| Crystal | Symmetry | Case | Method | Result |
|---|---|---|---|---|
| Ni4Ti | No. 87 | (110) surface, 15.9 Å slab | HSE06 | E_vac − EF 4.14 eV |
| Cu2Ge2Mg2Y | No. 166 | silicon atom occupying a germanium lattice site (SiGe), sublattice concentration 1/14 | HISS | D(E) averaged from about 0.4 eV below to about 0.4 eV above EF 0.157 states/eV per atom |